Computed values

Compound & Case & Theory & Remark & Average effective coordination number (ECN) of strontium atoms & Average Sr bond length [angstrom] & Average atoms-in-molecules (AIM) charge on strontium [e] & d_min(Sr–V_O) [angstrom] & Mean change in the vectors of bonds distant from the dopant sites [angstrom] \\
\hline
a free-standing (111) film of 6 cation layers cut from monoclinic (P21/c) Hf0.5Zr0.5O2 & Hf and Zr in alternate planes, bare, doped with 1 Sr for Hf and 1 O vacancy per 49 Å² cell, dopants in the second cation layer & r2SCAN+rVV10 & not checked against measurements & 7.0 & 2.481 & 1.61 & 3.54 & 0.02 \\